At the GGA-PBEsol level, NiO in Fm-3m (+1.6% biaxial strain in the (001) plane, other dimensions held) (remark: not the ground state; doubtful) shows an energy relative to the unstrained cell of 5.234 meV/atom and a mean in-plane stress, positive in tension of 6.006 GPa. According to optB86b-vdW, tetragonal TaIr3Al2 in P4/mmm (remark: doubtful: it includes the strain energy of another functional's geometry) has a formation energy of -0.87 eV per atom.